DFT results

[HSE06+D3(BJ)] ZrSnPt3Se10 [P3m1]: theoretical band gap E_g = 0.00 eV
[HSE06] Na3Ag3Sb2 [R-3m]: theoretical band gap E_g = 0.73 eV
[r²SCAN] HfZr3Cu2 [P4mm]: theoretical band gap E_g = 0.00 eV
[HSE06] bismuth vanadate (BiVO4) [I41/amd], at the lattice parameters of YVO4: theoretical band gap E_g = 3.30 eV
[HSE06] SrAgTeCl [P4/nmm]: theoretical band gap E_g = 2.30 eV
[SCAN] GeSi2 [P-3m1], at 0.5 GPa: theoretical band gap E_g = 0.75 eV
[HSE06] Pb2HfOS3 [Immm]: theoretical band gap E_g = 1.40 eV
[r²SCAN] Mg3ZnO4 [Pm-3m], -4.5% strain along [111], no Poisson relaxation: theoretical band gap E_g = 3.28 eV